With DFT (r2SCAN), we obtain for InSc3O6 in R-3 a mass per unit volume of 4.535 g/cc, a mean nearest-neighbour distance of 2.064 Å, a cell length a of 5.435 Å, a lattice constant c of 14.84 Å and a mean Sc-site bond distance (CN = 6) of 2.138 Å.

With DFT (r2SCAN), we obtain for Nb3Ru2Cu in #123 a mass per unit volume of 9.731 g/cc, a mean nearest-neighbour distance of 2.722 Å, a cell length a of 3.278 Å, a lattice constant c of 8.645 Å and a mean Nb-site bond distance (CN = 8) of 2.729 Å.

Calculations on TiNi4Cu in #216 with DFT (r2SCAN) yield a mass per unit volume of 8.268 g/cc, a mean nearest-neighbour distance of 2.434 Å, a cell length a of 6.527 Å and a mean Ti-site bond distance (CN = 16) of 2.737 Å.

With DFT (r2SCAN), we obtain for CdZn2Se2Te in #36 a mass per unit volume of 5.534 g/cc, a mean nearest-neighbour distance of 2.526 Å, a cell length a of 12.75 Å, a unit-cell edge length b of 7.261 Å, a lattice constant c of 6.856 Å and a mean Zn-site bond distance (CN = 4) of 2.510 Å.

Calculations on Pd2CuSn2 in #164 with DFT (r2SCAN) yield a mass per unit volume of 9.275 g/cc, a mean nearest-neighbour distance of 2.700 Å, a cell length a of 4.406 Å, a lattice constant c of 5.471 Å and a mean Cu-site bond distance (CN = 6) of 2.698 Å.

Calculations on TaFeIrZn in #216 with DFT (r2SCAN) yield a mass per unit volume of 14.85 g/cc, a mean nearest-neighbour distance of 2.619 Å, a cell length a of 6.047 Å and a mean Ta-site bond distance (CN = 8) of 2.619 Å.

With DFT (r2SCAN), we obtain for CaGe2Ir2 in #139 a mass per unit volume of 10.22 g/cc, a mean nearest-neighbour distance of 2.638 Å, a cell length a of 4.285 Å, a lattice constant c of 10.08 Å and a mean Ge-site bond distance (CN = 4) of 2.475 Å.

With DFT (PBEsol), we obtain for TiAg in #187 ((3,3) superlattice) a mass per unit volume of 7.760 g/cc, a mean nearest-neighbour distance of 2.837 Å, a cell length a of 2.878 Å, a lattice constant c of 13.94 Å, a mean Ti–neighbor distance (12 nearest neighbors) of 2.851 Å and a mean Ag–neighbor distance (12 nearest neighbors) of 2.883 Å.

Calculations on Cd2Mg5O7 in #160 with DFT (r2SCAN) yield a mass per unit volume of 4.166 g/cc, a mean nearest-neighbour distance of 2.006 Å, a cell length a of 3.300 Å, a lattice constant c of 58.13 Å and a mean Mg-site bond distance (CN = 4) of 1.998 Å.

Calculations on RbAuSeSO8 in #1 with DFT (r2SCAN) yield a mass per unit volume of 4.653 g/cc, a mean nearest-neighbour distance of 1.716 Å, a cell length a of 4.261 Å, a lattice constant c of 9.067 Å, a mean S–neighbor distance (4 nearest neighbors) of 1.491 Å and a mean Se–neighbor distance (4 nearest neighbors) of 1.660 Å.

With DFT (r2SCAN), we obtain for Ta3SnPb2Se6 in #189 a mass per unit volume of 8.800 g/cc, a mean nearest-neighbour distance of 2.705 Å, a cell length a of 5.998 Å, a lattice constant c of 9.387 Å, a mean Sn–neighbor distance (2 nearest neighbors) of 3.030 Å and a mean Pb–neighbor distance (2 nearest neighbors) of 3.049 Å.

With rVV10, we obtain for SnHfV2S8 in #10 a mass per unit volume of 4.397 g/cc, a mean nearest-neighbour distance of 2.446 Å, a cell length a of 6.228 Å, a unit-cell edge length b of 3.508 Å, a lattice constant c of 11.33 Å and an angle β between the conventional lattice vectors a and c of 90.33 °.